Computed values

| Compound | Symmetry | Case | Method | Remark | Result | measured |
|---|---|---|---|---|---|---|
| H4Mn2P2SO9 | P1 | close pair | DFT (PBEsol) | not the ground state | lattice parameter a 6.872 angstrom; unit cell dimension b 7.747 angstrom; lattice parameter c 8.053 angstrom; minimum distance between the two sulfur atoms 3.150 angstrom | - |
| Al2Li4S5Se3Tl2 | P1, #1 | - | SevenNet-0 (machine-learned potential) | - | formation energy -0.9 eV atom⁻¹ | - |
| Nb4Te7S | P3m1 | - | vdW-DF3-opt2 | doubtful: it includes the strain energy of another functional's geometry | E_mix (ref. NbTe2 and NbS2, both P-3m1) 4.098 meV/atom | - |
| Na2CdSnCl6 | R3 | S substituting for Cl (site 1 of 2), 1 in 24 | DFT-LDA | - | total spin magnetic moment of the cell 1 μ_B; maximum site-projected spin moment 0.263 μ_B | - |
| F6NaSrV | P312, #149 | neutral v(F) defect, 27-atom simulation cell, with respect to the elemental phases | r2SCAN+D3(BJ) | - | E_form 5.9 eV | - |
| IrRbTe2 | R-3m, #166 | - | PET-OMAD-S (machine-learned potential) | without LO-TO splitting | highest phonon wavenumber at q = 0 (without LO–TO splitting) 173 cm⁻¹ | - |
| FeCo2Ni2 | I4mm | Au substituting for Ni (next to 4 Fe and 8 Ni), 25% Au | r2SCAN meta-GGA | - | lattice parameter a 2.541 angstrom; lattice parameter c 17.93 angstrom; doped-site bond distance d_avg, averaged over the 12 nearest neighbours 2.609 angstrom; relative change in volume per atom 6.648 % | - |
| SeTe2Y3 (110) surface | I4/mmm, #139 | 5.9 Å thin film | r2SCAN meta-GGA | - | DOS near E_F (about ±0.2 eV) 0.402 states/eV per atom | - |
| CGaNb3 | Cmcm, #63 | - | r2SCAN meta-GGA | - | formation energy -0.6 eV atom⁻¹ | - |
| CuIn | P63/mmc | neutral B interstitial, 24-atom cell, Cu-rich | DFT (PBEsol) | doubtful | E_form 1.7 eV | - |
| rutile VO2 | P42/mnm | - | DFT (PBEsol) | - | net magnetization 0.3 Bohr magnetons per atom | - |
| O8Sr2Zr3 | C2/m, #12 | - | HSE06 hybrid DFT | - | formation energy -3.4 eV atom⁻¹ | - |
| EuO2Rb | R-3m, #166 | neutral V(Rb) defect, 28-atom simulation cell, with respect to the elemental phases | DFT (PBEsol) | - | E_form 1.7 eV | - |
| ferroelectric orthorhombic HfO2 | - | Y(Hf) defect, doped with 6.25% yttrium | DD-r2SCANH | - | calculated widest band gap in the vicinity of the Fermi level 6.086 eV; calculated electronic gap between occupied and empty levels 0.000 eV; total spin magnetic moment of the cell 1 μ_B; maximum site-projected spin moment 0.134 μ_B | undoped HfO2 (phase not stated): band gap 5.6 eV |
| NpBr3 | P63/m | (0001) surface, 4.4 Å film | r2SCAN meta-GGA | - | calculated electronic band gap 1.7 eV | - |
| Ag3Al5Cu2 | Cm, #8 | Si(Al) defect (next to 1 Ag, 6 Al and 5 Cu), 1 out of 15 | HSE06 hybrid DFT | - | DOS near E_F (about ±0.4 eV) 0.212 states/eV per atom | - |